Calculated properties

Calculations on Lu on Hf's site next to S on O's site in monoclinic HfO2 in P21/c (charge 0, spin 1/2, on the O site with 3 Hf at a mean 2.08 Å, about C1 symmetry, nucleus: Hf with 6 O at 2.07 to 2.19 Å and 1 S at 2.46 Å, 2.46 Å from the atom with the most spin) with hybrid DFT (HSE06) (remark: this charge is never the stable one) yield a net unpaired spin inside the atomic Voronoi polyhedron of -0.001 electrons, an integrated p spin density inside the atomic PAW sphere of -0.001 electrons and a N_d↑ − N_d↓ in the atom's PAW sphere of -0.002 electrons. Calculations on Mn substituting for Ga adjacent to Zn substituting for Ga in wurtzite GaN (charge -1, spin 2, about Cs symmetry, nucleus: N with 1 Mn at 1.89 Å, 2 Ga at 1.91 Å and 1 Zn at 2.09 Å, 1.89 Å from the atom with the most spin) with r2SCAN on HSE06 geometries yield a net unpaired spin inside the atomic Voronoi polyhedron of -0.041 electrons. Calculations on Ca substituting for Al adjacent to a Cu interstitial defect in alpha-Al₂O₃ in R-3c, no. 167 (charge +1, spin 1/2, about C1 symmetry, nucleus: Cu with 6 O at 1.86 to 2.03 Å and 2 Al at 2.23 to 2.27 Å, part of the defect and with the most spin) with DD-PBE0 on HSE06 geometries yield a net unpaired spin inside the atomic Voronoi polyhedron of 0.735 electrons. With DD-PBE0 on HSE06 geometries, we obtain for Ge substituting for Ga adjacent to Zn substituting for Ga in β-Ga₂O₃ (charge +1, spin 1/2, on the Ga site with 4 O at a mean 1.84 Å and the Ga site with 4 O at a mean 1.84 Å, about C1 symmetry, nucleus: Ga with 4 O at 1.82 to 1.87 Å, 3.23 Å from the atom with the most spin) a net unpaired spin inside the atomic Voronoi polyhedron of -0.003 electrons. Calculations on F substituting for O adjacent to N substituting for O in cubic Y₂O₃ in Ia-3, no. 206 (charge -1, spin 1/2, about C1 symmetry, nucleus: Y with 5 O at 2.23 to 2.36 Å and 1 F at 2.32 Å, with the most spin) with hybrid DFT (HSE06) (remark: this charge is never the stable one) yield a net unpaired spin inside the atomic Voronoi polyhedron of 0.145 electrons, an atomic s spin population ρ_s (PAW sphere) of 0.008 electrons, an integrated p spin density inside the atomic PAW sphere of 0.025 electrons, a N_d↑ − N_d↓ in the atom's PAW sphere of 0.069 electrons and a f-electron spin density integrated over the atomic PAW sphere of 0.004 electrons. Calculations on Mg substituting for In adjacent to a vacancy on the P sublattice in cubic InP in F-43m, no. 216 (charge +1, spin 1/2, about C3v symmetry, nucleus: P with 4 In at 2.55 to 2.56 Å, 6.29 Å from the atom with the most spin, mean of 3 alike) with DD-PBE0 on HSE06 geometries (remark: this charge is never the stable one) yield a net unpaired spin inside the atomic Voronoi polyhedron of 0.008 electrons. With DD-PBE0 on HSE06 geometries, we obtain for Co substituting for Si in zinc blende SiC (3C polytype, charge -1, spin 2, about D2d symmetry, nucleus: Si with 4 C at 1.85 to 1.89 Å, 3.08 Å from the atom with the most spin, mean of 8 alike) a net unpaired spin inside the atomic Voronoi polyhedron of 0.017 electrons. Calculations on Os substituting for Ti in rutile TiO₂ in P4₂/mnm, no. 136 (charge +2, spin 1, about C2h symmetry, nucleus: Ti with 6 O at 1.90 to 2.10 Å, 3.65 Å from the atom with the most spin, mean of 2 alike) with PBEsol on HSE06 geometries yield a net unpaired spin inside the atomic Voronoi polyhedron of 0.017 electrons. With hybrid DFT (HSE06), we obtain for Cl on O's site next to interstitial H in monoclinic ZrO2 in P21/c (charge -1, spin 1/2, on the O site with 3 Zr at a mean 2.09 Å, about C1 symmetry, nucleus: Zr with 6 O at 2.12 to 2.30 Å and 1 Cl at 2.47 Å, with the most spin) a net unpaired spin inside the atomic Voronoi polyhedron of 0.440 electrons, an atomic s spin population ρ_s (PAW sphere) of 0.034 electrons, an integrated p spin density inside the atomic PAW sphere of -0.001 electrons and a N_d↑ − N_d↓ in the atom's PAW sphere of 0.327 electrons. Calculations on Ag substituting for Sn in rutile SnO₂ in P4₂/mnm, no. 136 (charge 0, spin 1/2, about C2h symmetry, nucleus: Sn with 6 O at 2.02 to 2.07 Å, 3.21 Å from the atom with the most spin, mean of 2 alike) with PBEsol on HSE06 geometries yield a net unpaired spin inside the atomic Voronoi polyhedron of 0.001 electrons. Calculations on Cu substituting for Ga in zinc blende GaP (charge -1, spin 1/2, about C1 symmetry, nucleus: P with 4 Ga at 2.36 to 2.38 Å, 5.89 Å from the atom with the most spin, mean of 2 alike) with PBEsol on HSE06 geometries yield a net unpaired spin inside the atomic Voronoi polyhedron of 0.027 electrons. With r2SCAN on HSE06 geometries, we obtain for Ti substituting for Hf adjacent to Y substituting for Zr in ordered Hf₀.₅Zr₀.₅O₂ in Pc, no. 7 (polar orthorhombic phase, Hf and Zr in alternate (001) planes, charge 0, spin 1/2, about C1 symmetry, nucleus: Zr with 7 O at 1.98 to 2.29 Å, 3.15 Å from the atom with the most spin) (remark: a lower, rearranged state exists) a net unpaired spin inside the atomic Voronoi polyhedron of -0.006 electrons.